Computed values

Q: What does r2SCAN+U give for AlGaIn2FeO6N (space group No. 186)?
A: The formation energy is -1.9 eV/atom.

Task: estimate the HSE06+D3 result for CuAg3TeS (space group No. 199).
Answer: magnetic moment 0.0 μB/atom